{"formula": "hexagonal intermetallic YFe₅", "sg": "P6/mmm, #191", "xc": "r2SCAN", "near-Fermi-level density of states (DOS, window half-width ≈ 0.2 eV) [states/eV per atom]": 0.677, "spin polarization near the Fermi level [%]": -36.85, "largest on-site spin moment [μB]": 2.545}